Simulation summary

BeZnMgTe3 (1 0 0) (space group No. 9) was studied in r2SCAN+rVV10, where its surface energy γ equals 0.40 J/m2.

Mg2CuO3 (1 0 3) (space group No. 71) was studied in r2SCAN+U+rVV10, where its surface energy γ equals 0.94 J/m2.

The (100) surface of LiAgZn4Al2O8 (space group Pm) was studied in r2SCAN, where its surface energy γ equals 1.05 J/m2.

Within r2SCAN, AlW3Hf2 (02-21) (space group No. 166) is found to have a surface energy γ of 2.73 J/m2.

Within r2SCAN, InAg32Li7F40 (1 1 0) (space group No. 81) (remark: perhaps lowered by a distortion) is found to have a surface energy γ of 0.50 J/m2.

Within r2SCAN, MgCu2SiSe3S (0 1 0) (space group No. 8) is found to have a surface energy γ of 0.60 J/m2.

Within r2SCAN, Sn6NiPr2 (0 1 0) (space group No. 65) (spin polarization neglected) is found to have a surface energy γ of 0.85 J/m2.

TcNbTe (3 1 1) (space group No. 216) was studied in r2SCAN (remark: may be polar), where its surface energy γ equals 1.73 J/m2.

The (0001) surface of Y4O4NI (space group P-3m1) was studied in r2SCAN+rVV10 (remark: may be polar), where its surface energy γ equals 1.06 J/m2.

Within r2SCAN+rVV10, HgAu2O4C (1 1 0) (space group No. 1) (remark: may be polar) is found to have a surface energy γ of 0.50 J/m2.

Rh2MgGe2 (0001) (space group No. 164) was studied in r2SCAN, where its surface energy γ equals 0.65 J/m2.

Within r2SCAN, Zr15Hf4ScLiO39 (0 0 1) (space group No. 1) is found to have a surface energy γ of 1.27 J/m2.

Within r2SCAN, Os4Ta3Li (1 1 2) (space group No. 139) is found to have a surface energy γ of 3.32 J/m2.

W3HfC4 (01-12) (space group No. 160) was studied in r2SCAN, where its surface energy γ equals 2.93 J/m2.

Within r2SCAN, SrCs2Br4 (1 1 1) (space group No. 64) is found to have a surface energy γ of 0.18 J/m2.

Au2AsP2 (0 1 0) (space group No. 12) was studied in r2SCAN, where its surface energy γ equals 0.79 J/m2.

Within r2SCAN, the (211) surface of La15CuO24 (space group I4/m) is found to have a surface energy γ of 1.01 J/m2.

Within r2SCAN+rVV10, ordered Hf0.5Zr0.5SeS (10-14) (space group No. 156) is found to have a surface energy γ of 0.62 J/m2.

Within r2SCAN, VTiO4 (1 1 0) (space group No. 28) is found to have a surface energy γ of 0.60 J/m2.

Within r2SCAN, ThSi3N (10-10) (space group No. 164) is found to have a surface energy γ of 1.31 J/m2.

Within r2SCAN, AgCu4Hf (3 1 1) (space group No. 216) is found to have a surface energy γ of 1.90 J/m2.

Ni2PrSb2 (1 1 2) (space group No. 129) (spin polarization neglected) was studied in r2SCAN, where its surface energy γ equals 0.88 J/m2.

Within r2SCAN, Hf5As4 (01-12) (space group No. 164) is found to have a surface energy γ of 1.23 J/m2.

Within r2SCAN, Si15O8N14 (2 1 0) (space group No. 7) is found to have a surface energy γ of 2.08 J/m2.

Sc2TeSe2 (0 1 0) (space group No. 71) was studied in r2SCAN, where its surface energy γ equals 0.35 J/m2.

Sc4Se3SCl4 (0 1 1) (space group No. 35) was studied in r2SCAN+D4, where its surface energy γ equals 0.29 J/m2.

SrPoO3 (0 1 0) (space group No. 33) was studied in r2SCAN, where its surface energy γ equals 0.64 J/m2.

Within r2SCAN, RuB (11-22) (space group No. 187) is found to have a surface energy γ of 2.89 J/m2.

Within r2SCAN, the (110) surface of Ti4As3 (space group I-43d) is found to have a surface energy γ of 1.53 J/m2.

The (131) surface of Zr2WC3 (space group C2/m) was studied in r2SCAN, where its surface energy γ equals 1.48 J/m2.

WGa2Zn3Li6S12 (1 0 2) (space group No. 16) was studied in r2SCAN (remark: perhaps lowered by a distortion), where its surface energy γ equals 0.44 J/m2.

Cr2GeO6 (0 2 1) (space group No. 31) was studied in r2SCAN, where its surface energy γ equals 1.23 J/m2.